Relaxed structures from a DFT study of interstitial O near the interface of monoclinic HfO2(001) on amorphous SiO2

They can include metastable forms and reference structures, such as a clean host or a free molecule. Learned potentials proposed many of the starting structures, and made any amorphous part.

A periodic cell (Hf50O179Si39, charge +1, net moment 1 μB), relaxed in r2SCAN:
268
Lattice="11.4649 0 0 0.1224 11.5557 0 0 0 26.6217" pbc="T T T"
O 0.54 4.091 0.038
O 10.5 1.844 0.098
O 2.893 8.652 0.08
O 7.947 8.851 0.11
O 3.452 11.327 0.088
O 1.186 6.745 0.2
O 6.149 4.167 0.292
O 2.784 2.305 0.49
O 9.657 5.303 0.535
O 0.6 9.323 0.5
O 7.457 0.262 0.62
O 5.477 7.022 0.734
Hf 5.687 11.406 0.659
Hf 3.567 6.792 0.921
Hf 10.006 9.028 0.967
Hf 0.79 2.248 1.206
Hf 7.761 4.5 1.226
Hf 9.133 0.796 1.392
Hf 4.724 3.194 1.357
Hf 2.411 10.104 1.539
Hf 0.138 5.599 1.563
O 3.621 4.914 1.748
Hf 6.837 7.995 1.665
O 1.21 0.331 1.788
O 8.313 2.697 1.804
O 5.858 9.733 1.883
O 10.651 7.376 2.01
O 5.473 1.461 2.358
O 10.142 10.703 2.403
O 0.907 3.793 2.527
O 7.761 6.173 2.456
O 3.295 8.366 2.562
O 10.823 1.758 2.734
O 8.623 8.681 2.723
O 6.301 4.028 2.816
O 1.681 6.285 2.82
O 3.86 10.97 2.784
O 3.504 2.837 3.183
O 10.327 5.137 3.224
O 8.146 0.567 3.283
O 1.248 9.742 3.265
O 5.893 7.577 3.484
Hf 0.226 0.013 3.648
Hf 7.139 2.296 3.675
Hf 2.633 4.632 3.663
Hf 9.506 6.989 3.707
Hf 4.854 9.351 3.73
Hf 3.985 1.064 3.997
Hf 10.829 3.378 4.12
Hf 1.781 7.942 4.114
Hf 8.682 10.314 4.091
Hf 6.338 5.691 4.16
O 1.949 0.779 4.454
O 8.85 3.05 4.497
O 4.338 5.356 4.472
O 6.668 10.034 4.45
O 11.249 7.561 4.58
O 5.849 1.308 5.029
O 1.294 3.648 5.076
O 8.235 5.931 5.111
O 3.681 8.191 5.143
O 10.567 10.561 5.054
O 11.132 1.495 5.334
O 6.613 3.776 5.389
O 2.072 6.07 5.413
O 8.97 8.392 5.378
O 4.375 10.685 5.371
O 3.592 2.207 5.802
O 1.405 9.013 5.919
O 8.294 11.298 5.931
O 10.505 4.389 5.956
O 5.971 6.576 6.048
Hf 1.549 1.909 6.216
Hf 10.867 8.634 6.341
Hf 6.297 10.934 6.3
Hf 8.494 4.054 6.351
Hf 3.948 6.294 6.366
Hf 9.918 0.42 6.714
Hf 5.357 2.755 6.724
Hf 3.219 9.481 6.736
Hf 0.759 5.117 6.797
Hf 7.713 7.336 6.787
O 2.211 11.377 6.995
O 8.988 2.231 7.139
O 6.728 9.106 7.106
O 4.385 4.518 7.161
O 11.329 6.889 7.262
O 2.909 0.831 7.509
O 6.195 1.02 7.643
O 1.634 3.414 7.698
O 10.926 10.281 7.651
O 8.586 5.646 7.77
O 4.043 7.883 7.768
O 0.182 1.249 7.941
O 7.025 3.61 7.99
O 2.445 5.917 8.049
O 9.353 8.2 8.037
O 4.786 10.439 7.952
O 8.839 0.064 8.521
O 2.026 9.277 8.492
O 4.346 2.468 8.581
O 11.14 4.71 8.635
O 6.685 7.017 8.691
Hf 7.903 1.853 8.912
Hf 3.319 4.207 8.995
Hf 5.674 8.775 8.975
Hf 1.017 11.036 8.966
Hf 10.212 6.513 9.093
Hf 4.658 0.574 9.266
Hf 0.151 2.888 9.369
Hf 7.094 5.189 9.447
Hf 9.345 9.813 9.378
Hf 2.476 7.531 9.482
O 2.676 0.122 9.741
O 7.384 9.516 9.745
O 9.632 2.418 9.865
O 5.089 4.9 9.869
O 0.517 7.083 9.948
O 6.56 0.818 10.232
O 11.234 10.088 10.231
O 2.017 3.133 10.287
O 8.957 5.359 10.408
O 4.413 7.717 10.401
O 7.323 3.266 10.53
O 5.131 10.209 10.531
O 0.43 0.953 10.562
O 2.817 5.579 10.65
O 9.673 7.902 10.741
O 4.283 1.572 11.065
O 2.09 8.833 11.117
O 8.95 10.948 11.147
O 11.25 3.834 11.264
O 6.707 6.095 11.536
Hf 2.282 1.191 11.566
Hf 9.201 3.607 11.599
Hf 7.036 10.448 11.628
Hf 4.702 5.902 11.654
Hf 0.097 8.222 11.745
Hf 6.101 2.169 11.783
Hf 3.841 9.454 11.917
Hf 10.72 11.531 11.879
Hf 1.539 4.575 12.054
Hf 8.394 7.012 12.405
O 7.509 8.745 12.383
O 3.006 11.127 12.379
O 4.982 3.831 12.476
O 1.458 6.857 12.587
O 10.978 9.816 12.723
O 9.617 1.647 12.811
O 7.189 0.658 12.876
O 2.523 2.875 12.855
O 7.579 3.061 13.037
O 3.999 7.696 13.011
O 9.346 4.909 13.101
O 5.441 10.491 13.103
O 0.688 0.655 13.163
O 10.473 7.046 13.186
O 3.28 5.376 13.292
O 4.758 1.575 13.603
Si 3.984 3.084 13.555
Si 2.709 6.87 13.614
Si 8.22 1.702 13.656
O 0.464 4.761 13.671
Si 10.573 5.56 13.962
Si 5.015 0.032 14.261
O 1.585 9.821 14.278
O 8.07 6.911 14.373
Si 0.829 11.292 14.492
O 3.873 3.5 15.063
O 2.285 7.401 15.084
O 3.912 11.013 15.099
O 10.776 11.038 15.053
O 8.185 1.675 15.275
O 6.128 0.242 15.396
O 8.935 9.129 15.519
O 10.391 5.372 15.557
Si 1.585 8.794 15.552
O 1.52 0.416 15.735
Si 8.222 7.674 15.773
O 11.494 8.643 15.941
Si 10.324 9.783 15.997
Si 6.877 1.384 16.247
Si 2.894 11.116 16.337
O 5.988 2.74 16.43
O 6.76 7.851 16.41
Si 4.596 3.586 16.495
O 2.413 9.595 16.707
O 4.774 5.166 16.762
O 9.051 6.935 16.984
Si 10.259 5.869 17.092
O 3.526 2.977 17.527
O 10.2 10.331 17.493
O 3.424 0.322 17.587
O 0.175 6.569 17.564
O 7.199 0.786 17.71
O 4.572 7.718 17.66
Si 6.084 8.323 17.784
Si 4.213 6.152 17.928
O 6.322 9.91 17.856
O 2.636 5.984 18.125
O 10.007 4.715 18.243
Si 3.079 1.698 18.389
O 1.501 1.706 18.7
Si 7.026 11.083 18.721
Si 1.22 6.371 18.775
Si 10.056 10.587 19.069
O 5.006 5.66 19.248
O 6.669 7.706 19.18
O 10.739 0.374 19.443
O 8.46 10.69 19.385
O 1.357 7.727 19.625
O 3.979 1.746 19.711
Si 10.72 4.394 19.699
O 0.669 5.185 19.725
Si 0.379 1.473 19.851
O 10.754 9.378 19.898
O 5.931 11.376 19.87
O 11.012 2.84 19.984
Si 6.166 6.44 20.051
O 7.412 5.468 20.329
Si 0.736 8.927 20.483
O 1.818 10.145 20.452
Si 4.821 0.789 20.695
O 9.823 4.877 20.96
O 1.176 1.017 21.211
O 5.855 1.707 21.518
O 5.487 6.829 21.483
O 3.677 0.004 21.57
Si 8.348 5.018 21.567
Si 2.193 11.254 21.589
O 5.238 4.194 21.973
O 0.551 8.487 22.039
O 7.767 3.594 22.149
Si 6.265 3.002 22.366
Si 5.045 5.698 22.554
O 8.306 6.182 22.721
O 1.709 10.62 23.027
O 3.549 5.823 23.088
Si 0.749 9.334 23.399
O 6.073 2.487 23.902
O 5.995 5.82 23.862
Si 7.387 6.591 24.007
O 10.779 9.8 23.964
O 10.128 0.698 24.323
O 1.703 4.694 24.345
O 7.114 8.157 24.265
O 11.242 2.983 24.404
Si 3.219 5.173 24.54
O 8.28 10.412 24.497
O 3.54 1.42 24.573
O 1.346 8.401 24.582
O 10.698 5.499 24.752
Si 9.809 10.764 24.798
Si 4.812 2.428 24.885
O 4.129 3.881 24.935
Si 0.33 4.362 25.047
Si 11.095 1.61 25.193
O 8.13 6.021 25.343
Si 7.277 9.41 25.288
O 1.128 1.063 25.665
O 3.457 6.22 25.694
O 5.943 10.194 25.712
Si 9.683 6.213 25.778
Si 2.762 1.091 25.959
O 10.142 7.722 26.012
Si 1.391 8.226 26.178
O 5.222 1.827 26.36
O 9.975 10.775 26.422

A periodic cell (Hf50O179Si39, charge +1, net moment 1 μB), relaxed in r2SCAN:
268
Lattice="11.4649 0 0 0.1224 11.5557 0 0 0 26.6217" pbc="T T T"
O 0.529 4.086 0.038
O 10.481 1.845 0.086
O 2.881 8.655 0.092
O 7.934 8.844 0.106
O 3.438 11.322 0.095
O 1.176 6.742 0.202
O 6.14 4.17 0.29
O 2.774 2.295 0.511
O 9.648 5.3 0.53
O 0.589 9.314 0.528
O 7.444 0.252 0.621
O 5.461 7.015 0.746
Hf 5.672 11.397 0.66
Hf 3.549 6.791 0.927
Hf 9.989 9.018 0.962
Hf 0.771 2.245 1.2
Hf 7.752 4.502 1.222
Hf 9.117 0.797 1.383
Hf 4.721 3.2 1.364
Hf 0.128 5.593 1.566
Hf 2.404 10.104 1.556
O 3.605 4.908 1.742
Hf 6.823 7.994 1.667
O 1.171 0.312 1.769
O 8.297 2.693 1.793
O 5.844 9.729 1.882
O 10.63 7.366 1.999
O 5.478 1.457 2.365
O 10.145 10.704 2.406
O 0.908 3.781 2.532
O 7.75 6.172 2.453
O 3.283 8.363 2.569
O 10.795 1.765 2.711
O 8.613 8.687 2.716
O 6.296 4.03 2.812
O 1.67 6.28 2.816
O 3.859 10.977 2.783
O 3.551 2.859 3.217
O 10.32 5.133 3.222
O 8.151 0.565 3.286
O 1.273 9.768 3.335
O 5.897 7.583 3.495
Hf 0.162 0.006 3.621
Hf 7.145 2.302 3.674
Hf 2.627 4.632 3.666
Hf 9.485 6.982 3.701
Hf 4.84 9.347 3.737
Hf 4.029 1.066 3.996
Hf 10.828 3.37 4.123
Hf 1.765 7.917 4.132
Hf 8.663 10.305 4.102
Hf 6.327 5.687 4.165
O 1.937 0.924 4.289
O 8.843 3.059 4.49
O 4.327 5.383 4.464
O 6.656 10.041 4.452
O 11.219 7.568 4.557
O 5.874 1.31 5.037
O 1.299 3.64 5.086
O 8.225 5.921 5.115
O 3.676 8.221 5.15
O 10.561 10.542 5.057
O 11.117 1.504 5.298
O 6.596 3.773 5.387
O 2.067 6.046 5.4
O 8.943 8.382 5.372
O 4.374 10.707 5.359
O 3.581 2.052 5.874
O 8.296 11.285 5.943
O 10.501 4.37 5.96
O 1.399 8.764 6.015
O 5.958 6.57 6.057
O 1.674 11.237 6.116
Hf 1.553 1.901 6.214
Hf 6.293 10.94 6.308
Hf 8.478 4.046 6.351
Hf 3.932 6.317 6.367
Hf 10.847 8.606 6.353
Hf 9.933 0.408 6.711
Hf 5.322 2.73 6.719
Hf 3.171 9.552 6.735
Hf 0.754 5.098 6.795
Hf 7.702 7.329 6.789
O 8.99 2.224 7.132
O 4.36 4.507 7.138
O 6.717 9.101 7.098
O 2.361 0.045 7.219
O 11.27 6.836 7.243
O 6.211 1.028 7.66
O 1.636 3.376 7.699
O 10.93 10.262 7.66
O 8.575 5.636 7.777
O 4.014 7.928 7.755
O 0.177 1.243 7.926
O 4.804 10.481 7.949
O 7.015 3.603 7.995
O 2.442 5.917 8.04
O 9.345 8.195 8.039
O 8.858 0.068 8.525
O 4.265 2.407 8.534
O 2.04 9.342 8.501
O 11.155 4.704 8.642
O 6.673 7.018 8.693
Hf 7.918 1.856 8.908
Hf 3.322 4.201 8.983
Hf 5.678 8.788 8.963
Hf 1.04 11.083 8.981
Hf 10.212 6.506 9.091
Hf 4.707 0.579 9.297
Hf 0.156 2.888 9.377
Hf 7.098 5.187 9.447
Hf 9.366 9.814 9.38
Hf 2.485 7.555 9.463
O 2.696 0.235 9.673
O 7.391 9.531 9.734
O 9.643 2.422 9.866
O 5.089 4.872 9.862
O 0.522 7.111 9.915
O 11.252 10.104 10.244
O 6.593 0.825 10.255
O 2.021 3.155 10.292
O 8.962 5.364 10.412
O 4.421 7.723 10.387
O 7.338 3.273 10.538
O 5.138 10.217 10.529
O 0.442 0.966 10.569
O 2.821 5.595 10.637
O 9.681 7.909 10.736
O 4.314 1.6 11.073
O 2.105 8.838 11.107
O 8.965 10.942 11.154
O 11.256 3.841 11.264
Hf 2.311 1.202 11.547
O 6.707 6.095 11.524
Hf 9.214 3.608 11.605
Hf 4.702 5.902 11.643
Hf 7.052 10.451 11.628
Hf 0.106 8.232 11.734
Hf 6.128 2.181 11.804
Hf 3.855 9.454 11.915
Hf 10.738 11.525 11.888
Hf 1.552 4.58 12.046
Hf 8.401 7.01 12.398
O 7.511 8.74 12.373
O 3.02 11.131 12.354
O 5.001 3.84 12.492
O 1.464 6.866 12.578
O 10.989 9.81 12.733
O 9.633 1.648 12.816
O 2.538 2.879 12.848
O 7.208 0.658 12.889
O 4.008 7.693 13.003
O 7.6 3.062 13.055
O 9.354 4.913 13.103
O 5.452 10.495 13.101
O 0.704 0.654 13.164
O 10.479 7.049 13.174
O 3.282 5.379 13.281
O 4.772 1.579 13.612
Si 3.994 3.086 13.557
Si 2.714 6.874 13.605
Si 8.24 1.699 13.668
O 0.475 4.768 13.664
Si 10.585 5.567 13.956
Si 5.029 0.033 14.263
O 1.603 9.827 14.278
O 8.075 6.915 14.366
Si 0.845 11.297 14.494
O 3.872 3.502 15.066
O 2.294 7.402 15.077
O 3.925 11.014 15.099
O 10.791 11.042 15.057
O 8.2 1.672 15.287
O 6.141 0.238 15.4
Si 1.598 8.796 15.549
O 8.947 9.129 15.512
O 10.406 5.383 15.553
O 1.535 0.418 15.739
Si 8.228 7.677 15.767
O 11.507 8.644 15.936
Si 10.335 9.783 15.994
Si 6.886 1.383 16.253
Si 2.908 11.114 16.338
O 5.995 2.739 16.425
O 6.767 7.859 16.406
Si 4.602 3.584 16.495
O 2.426 9.594 16.706
O 4.779 5.164 16.762
O 9.053 6.935 16.979
Si 10.265 5.874 17.089
O 3.537 2.973 17.531
O 10.205 10.323 17.493
O 3.437 0.318 17.59
O 0.175 6.579 17.57
O 7.199 0.787 17.719
O 4.578 7.714 17.657
Si 6.089 8.321 17.783
Si 4.215 6.15 17.926
O 6.325 9.908 17.863
O 2.637 5.986 18.121
O 10.012 4.716 18.237
Si 3.088 1.693 18.392
O 1.51 1.702 18.7
Si 7.03 11.081 18.728
Si 1.223 6.372 18.777
Si 10.062 10.582 19.068
O 5.002 5.657 19.249
O 6.672 7.697 19.178
O 10.747 0.37 19.439
O 8.467 10.688 19.386
O 1.365 7.724 19.633
O 3.985 1.741 19.717
Si 10.721 4.392 19.695
O 0.669 5.185 19.725
Si 0.384 1.471 19.847
O 10.76 9.375 19.9
O 5.938 11.372 19.88
O 11.016 2.838 19.976
Si 6.164 6.434 20.05
O 7.407 5.458 20.329
Si 0.741 8.924 20.489
O 1.821 10.144 20.458
Si 4.824 0.784 20.703
O 9.819 4.869 20.956
O 1.178 1.018 21.21
O 5.856 1.7 21.531
O 5.484 6.824 21.482
O 3.677 0.002 21.578
Si 8.345 5.013 21.567
Si 2.193 11.255 21.594
O 5.232 4.188 21.974
O 0.554 8.486 22.045
O 7.763 3.592 22.157
Si 6.261 2.999 22.373
Si 5.04 5.694 22.552
O 8.303 6.181 22.718
O 1.702 10.624 23.032
O 3.545 5.819 23.09
Si 0.743 9.338 23.404
O 6.064 2.49 23.912
O 5.992 5.815 23.86
Si 7.382 6.59 24.002
O 10.767 9.798 23.959
O 10.122 0.695 24.318
O 1.698 4.697 24.35
O 7.105 8.156 24.258
O 11.237 2.983 24.398
Si 3.214 5.177 24.546
O 8.269 10.412 24.498
O 3.531 1.422 24.585
O 1.335 8.413 24.595
O 10.692 5.498 24.749
Si 9.8 10.762 24.796
Si 4.804 2.431 24.896
O 4.119 3.884 24.948
Si 0.324 4.36 25.046
Si 11.085 1.611 25.187
O 8.124 6.021 25.339
Si 7.266 9.406 25.285
O 1.118 1.071 25.669
O 3.45 6.23 25.694
O 5.931 10.19 25.71
Si 9.676 6.212 25.775
Si 2.753 1.09 25.97
O 10.135 7.722 26.005
Si 1.38 8.227 26.19
O 5.213 1.826 26.37
O 9.967 10.771 26.42

A periodic cell (Hf50O179Si39, charge -2), relaxed in r2SCAN:
268
Lattice="11.4649 0 0 0.1224 11.5557 0 0 0 26.6217" pbc="T T T"
O 3.419 11.249 0.01
O 2.889 8.573 0.121
O 7.944 8.788 0.099
O 10.826 1.637 0.186
O 0.545 4.108 0.22
O 6.324 4.132 0.232
O 1.167 6.714 0.191
O 0.606 9.312 0.533
O 9.683 5.354 0.578
O 7.474 0.3 0.701
Hf 5.689 11.425 0.739
O 5.393 6.959 0.979
Hf 10.015 9.022 0.978
Hf 3.453 6.736 1.11
Hf 7.877 4.515 1.268
Hf 9.233 0.83 1.401
Hf 4.939 3.236 1.371
Hf 1.142 2.279 1.451
Hf 2.456 10.113 1.554
Hf 0.167 5.605 1.671
Hf 6.836 7.984 1.701
O 1.234 0.263 1.818
O 8.433 2.717 1.799
O 3.713 4.775 1.822
O 5.909 9.739 1.886
O 10.662 7.389 2.026
O 5.554 1.56 2.407
O 10.175 10.704 2.39
O 2.996 2.419 2.51
O 7.781 6.199 2.48
O 3.362 8.411 2.594
O 0.916 3.914 2.711
O 1.845 6.315 2.738
O 8.64 8.709 2.719
O 3.963 11.05 2.689
O 10.911 1.767 2.799
O 6.377 4.062 2.785
O 8.239 0.616 3.318
O 10.292 5.141 3.261
O 1.308 9.726 3.316
O 6.036 7.692 3.597
Hf 7.157 2.305 3.721
Hf 2.805 4.386 3.725
Hf 9.495 7 3.723
Hf 4.869 9.411 3.739
Hf 0.356 11.544 3.67
Hf 3.904 1.178 4.039
Hf 1.82 7.899 4.125
Hf 8.681 10.335 4.096
Hf 10.89 3.361 4.191
Hf 6.312 5.737 4.171
O 4.301 5.714 4.348
O 6.678 10.125 4.439
O 1.925 0.808 4.453
O 8.88 3.069 4.516
O 4.205 3.18 4.527
O 11.248 7.555 4.563
O 5.917 1.276 5.039
O 8.232 5.968 5.14
O 10.565 10.533 5.063
O 1.357 3.553 5.186
O 3.66 8.286 5.167
O 4.353 10.732 5.308
O 11.124 1.458 5.374
O 6.643 3.815 5.357
O 2.045 6.05 5.414
O 8.956 8.409 5.378
O 10.52 4.4 5.988
O 1.378 8.896 5.959
O 8.292 11.293 5.956
O 5.964 6.551 6.1
O 3.58 1.61 6.245
Hf 8.479 4.084 6.338
Hf 3.916 6.413 6.33
Hf 10.864 8.62 6.335
Hf 6.256 11.033 6.269
Hf 1.569 1.709 6.357
Hf 5.186 2.8 6.552
Hf 9.899 0.422 6.716
Hf 3.098 9.677 6.725
Hf 0.797 5.063 6.79
Hf 7.699 7.379 6.782
O 1.949 11.333 7.01
O 8.966 2.253 7.128
O 4.252 4.548 7.059
O 6.683 9.143 7.076
O 11.297 6.852 7.243
O 6.207 1.1 7.639
O 10.85 10.271 7.673
O 1.648 3.354 7.77
O 8.58 5.686 7.782
O 3.999 7.976 7.766
O 4.758 10.562 7.908
O 0.083 1.302 7.99
O 7.011 3.684 7.962
O 9.336 8.208 8.046
O 2.42 5.953 8.056
O 8.817 0.113 8.546
O 2.023 9.309 8.546
O 4.358 2.541 8.577
O 11.146 4.719 8.652
O 6.668 7.074 8.699
Hf 7.863 1.909 8.853
Hf 5.648 8.839 8.907
Hf 1.063 11.094 8.884
Hf 3.307 4.232 8.965
Hf 10.22 6.524 9.06
Hf 4.691 0.664 9.216
Hf 9.363 9.856 9.344
Hf 0.141 2.907 9.385
Hf 7.09 5.225 9.393
Hf 2.481 7.56 9.446
O 2.681 0.334 9.604
O 7.375 9.559 9.716
O 5.078 4.973 9.826
O 9.607 2.469 9.868
O 0.511 7.126 9.929
O 6.572 0.849 10.234
O 11.236 10.117 10.228
O 2.011 3.194 10.331
O 8.938 5.398 10.413
O 4.411 7.757 10.398
O 7.291 3.317 10.511
O 5.109 10.252 10.487
O 0.439 0.993 10.57
O 2.808 5.613 10.648
O 9.665 7.919 10.754
O 4.302 1.615 11.065
O 2.085 8.851 11.129
O 8.949 10.955 11.155
O 11.232 3.88 11.282
Hf 2.305 1.229 11.503
O 6.699 6.132 11.549
Hf 9.185 3.648 11.565
Hf 4.702 5.95 11.61
Hf 7.034 10.468 11.576
Hf 0.095 8.262 11.711
Hf 6.112 2.201 11.758
Hf 10.734 11.536 11.841
Hf 3.837 9.475 11.874
Hf 1.542 4.597 12.029
O 2.989 11.151 12.326
Hf 8.395 7.042 12.365
O 7.498 8.769 12.374
O 4.986 3.859 12.455
O 1.442 6.887 12.58
O 10.991 9.841 12.739
O 9.619 1.651 12.798
O 7.175 0.674 12.869
O 2.52 2.892 12.862
O 7.584 3.08 13.028
O 3.99 7.738 13.012
O 9.341 4.933 13.099
O 5.426 10.51 13.076
O 0.665 0.669 13.175
O 10.467 7.076 13.198
O 3.281 5.406 13.271
Si 3.988 3.116 13.524
O 4.756 1.604 13.613
Si 8.222 1.711 13.621
Si 2.704 6.895 13.583
O 0.476 4.789 13.677
Si 10.576 5.58 13.938
Si 5.003 0.052 14.224
O 1.581 9.826 14.279
O 8.046 6.924 14.368
Si 0.8 11.287 14.474
O 3.92 3.565 15.034
O 2.287 7.397 15.074
O 3.899 11.045 15.08
O 10.761 11.02 15.079
O 8.175 1.681 15.251
O 6.113 0.229 15.381
O 10.382 5.364 15.545
Si 1.585 8.786 15.534
O 8.919 9.111 15.568
O 1.488 0.401 15.739
Si 8.201 7.649 15.774
O 11.498 8.621 15.942
Si 10.324 9.756 16.003
Si 6.877 1.367 16.214
Si 2.876 11.11 16.31
O 5.979 2.713 16.451
Si 4.596 3.575 16.481
O 6.748 7.812 16.451
O 2.42 9.583 16.691
O 4.79 5.138 16.832
O 9.022 6.897 16.991
Si 10.237 5.838 17.076
O 3.484 2.949 17.464
O 10.221 10.289 17.51
O 3.397 0.298 17.584
O 0.14 6.547 17.577
O 7.229 0.75 17.668
O 4.549 7.693 17.686
Si 6.065 8.291 17.815
O 6.313 9.879 17.876
Si 4.184 6.13 17.964
O 2.602 5.956 18.126
O 9.99 4.673 18.227
Si 3.062 1.686 18.36
O 1.488 1.707 18.695
Si 7.035 11.072 18.697
Si 1.185 6.341 18.782
Si 10.056 10.555 19.076
O 6.612 7.686 19.235
O 4.928 5.665 19.32
O 10.736 0.347 19.443
O 8.459 10.67 19.376
O 1.325 7.686 19.642
O 3.985 1.77 19.667
Si 10.681 4.359 19.695
O 0.632 5.151 19.728
Si 0.373 1.449 19.849
O 5.953 11.418 19.835
O 10.73 9.347 19.922
O 10.99 2.808 19.989
Si 6.106 6.424 20.119
O 7.352 5.442 20.355
O 1.797 10.114 20.396
Si 0.718 8.896 20.503
Si 4.824 0.812 20.659
O 9.764 4.84 20.939
O 1.184 0.978 21.19
O 5.83 1.727 21.509
Si 2.21 11.207 21.54
O 3.808 11.528 21.475
Si 8.305 5.005 21.592
O 5.451 6.804 21.559
O 5.189 4.178 22.039
O 0.545 8.469 22.056
O 7.723 3.591 22.189
Si 6.223 2.986 22.429
Si 5.026 5.676 22.654
O 8.293 6.195 22.713
O 1.797 10.533 22.956
O 3.557 5.853 23.232
Si 0.755 9.344 23.416
O 6.046 2.412 23.935
O 6.041 5.755 23.909
O 10.786 9.895 23.889
Si 7.402 6.589 24.039
O 7.044 8.139 24.282
O 9.994 0.764 24.412
O 3.623 1.193 24.43
O 1.685 4.758 24.469
O 8.266 10.348 24.457
O 11.471 2.843 24.56
O 1.327 8.428 24.612
Si 3.22 5.131 24.666
O 10.684 5.334 24.819
Si 9.772 10.78 24.784
Si 4.737 2.307 24.884
O 4.078 3.767 24.865
O 1.084 0.434 25.149
Si 11.227 1.411 25.239
Si 0.377 4.268 25.218
O 8.188 6.045 25.34
Si 7.264 9.395 25.315
Si 2.601 0.806 25.663
Si 9.743 6.203 25.795
O 5.967 10.227 25.756
O 3.543 6.066 25.883
O 10.201 7.72 25.972
Si 1.379 8.207 26.216
O 5.116 1.824 26.405
O 9.937 10.716 26.398
O 2.349 2.169 26.496
